Computed values

At the DFT-r2SCAN level, CuCd<sub>2</sub>AlSeS<sub>3</sub> [Cm] shows a shear modulus μ of 23 GPa and an E-modulus of 62 GPa.
According to DFT-r2SCAN, ZrOsAs [Pnma] has a shear modulus μ of 97 GPa and an E-modulus of 254 GPa.
At the r2SCAN+rVV10 level, KAlSb<sub>4</sub> [Pnma] shows a shear modulus μ of 18 GPa and an E-modulus of 44 GPa.
According to DFT-r2SCAN, Mn8Ge [Fmmm] has a shear modulus μ of 36 GPa and an E-modulus of 94 GPa.
At the DFT-r2SCAN level, MnPt<sub>4</sub>Cu<sub>3</sub> [I4/mmm] shows a shear modulus μ of 74 GPa and an E-modulus of 198 GPa.
At the DFT-PBEsol level, CaPt4Ga2 [P42/mnm] shows a shear modulus μ of 53 GPa and an E-modulus of 145 GPa.
At the DFT-r2SCAN level, Hf36RhSn18P17 [P-3m1] shows a shear modulus μ of 32 GPa and an E-modulus of 88 GPa.
At the DFT-r2SCAN level, Y3InO6 [P1] shows a shear modulus μ of 61 GPa and an E-modulus of 162 GPa.
According to DFT-r2SCAN, GdCu<sub>2</sub> [Imma] has a shear modulus μ of 21 GPa and an E-modulus of 58 GPa.
According to DFT-r2SCAN, TbPdAs [Pnma] has a shear modulus μ of 55 GPa and an E-modulus of 142 GPa.
According to DFT-r2SCAN, YTa<sub>2</sub>N<sub>4</sub> [Pnma] has a shear modulus μ of 141 GPa and an E-modulus of 355 GPa.
According to r2SCAN+rVV10, GeI2Cl [C2/m] has a shear modulus μ of 5 GPa and an E-modulus of 13 GPa.